DFT-r2SCAN predicts that ScFePH in P4/nmm has a CIE L* of 75, an a* value of -3, a CIELAB b* of 11 and a CIELAB chroma C* of 12.
DFT-r2SCAN gives Gd2C3 in I-43d a formation enthalpy of -0.3 eV/atom.
DFT-r2SCAN predicts that Pd6Au3Al in P21/m has a 4d-projected electron count per Pd site in the occupied bands of 9.4, an EF-referenced center of mass of the occupied Pd 4d partial DOS of -2.47 eV, a 5d-projected electron count per Au site in the occupied bands of 9.7, an EF-referenced center of mass of the occupied Au 5d partial DOS of -4.01 eV, a 3p-projected electron count per Al site in the occupied bands of 1.9 and an EF-referenced center of mass of the occupied Al 3p partial DOS of -4.02 eV.
r2SCAN shifted to the HSE06 gap predicts that Rb₂Cr₄O₁₃ in P2₁/c has an energy at which direct absorption first reaches 1 per micrometre of 3.74 eV, a calculated onset–gap separation (E_onset − E_gap) of 0.45 eV, an energy at which direct absorption first reaches 10 per micrometre of 3.86 eV, a direct absorption coefficient at 589 nm of 0.00 per μm and an ideal solar cell efficiency for a 0.5 μm thick absorber with direct absorption only of 1.1 %.
r2SCAN+rVV10 predicts that Tl₃ScPu₂S₆ in C2/m has a 6s-projected electron count per Tl site in the occupied bands of 1.9, an occupied Tl 6s band centre relative to the VBM of -4.89 eV, a 6p-projected electron count per Tl site in the occupied bands of 0.9, a 3d-projected electron count per Sc site in the occupied bands of 1.6, a 6d-projected electron count per Pu site in the occupied bands of 2.0 and a 5f-projected electron count per Pu site in the occupied bands of 5.3.
r2SCAN+rVV10 predicts that TlRuCl₆ in C2/c has a calculated band gap of 0.3 eV.
DFT-r2SCAN gives Ba₄CeRh₃O₁₂ in C2/m a Ba 5d projected DOS at the Fermi level (states/eV per Ba atom) of 0.041, a Ce 5d projected DOS at the Fermi level (states/eV per Ce atom) of 0.014, a Ce 4f projected DOS at the Fermi level (states/eV per Ce atom) of 0.098, a Rh 4d projected DOS at the Fermi level (states/eV per Rh atom) of 0.97 and an O 2p projected DOS at the Fermi level (states/eV per O atom) of 0.25.
DFT-r2SCAN predicts that LaRuGa₄ in Cmcm has an abs(CQ) for Ru of 53.7 MHz and a highest-frequency Ru NQR line of 15.5 MHz.
DFT-r2SCAN gives SrCa3Ge2 in Pmc21 an energy above hull (E_hull) of 6 meV/atom, a cohesive energy (E_coh) of 3.35 eV/atom and a density ρ of 3.35 g/cc.
DFT-r2SCAN gives V₅AlC₂ in Immm a resistivity–mean free path product along the worst axis of 25.2 ×10⁻¹⁶ Ω m².
DFT-HSE06 predicts that Sc6PS4 in Cmcm has a calculated band gap of 0.0 eV.
DFT-r2SCAN gives Mg₂Au₆Sn in C2/m a N(EF) including spin-orbit coupling of 0.28 per eV per atom.
r2SCAN shifted to the HSE06 gap gives Na₈P₈O₂₄·6H₂O in P1̄ a refractive index in the long-wavelength limit of 1.47, an ε∞ of 2.17, a refractive index at a wavelength of 589 nm of 1.48, an optical birefringence (λ → ∞) of 0.026, a refractive-index anisotropy at 589 nm of 0.027 and a V-number of 81.
DFT-r2SCAN gives MnAmS₃ in Pnma a Mn local moment of 3.62 Bohr magnetons and an Am local moment of 6.15 Bohr magnetons.
r2SCAN+rVV10 gives Ti2NbSe6 in C2/m a Bader volume averaged over Ti sites of 9.5 Å^3, a Bader volume averaged over Nb sites of 13.3 Å^3 and a Bader volume averaged over Se sites of 28.6 Å^3.
r2SCAN+rVV10 gives Sr₂Pd₃PtBi₄ in P4̄m2 a reflectance at 450 nm of 38 %, a reflectance at 550 nm of 44 %, a reflectance at 633 nm of 54 % and a reflectance at 650 nm of 57 %.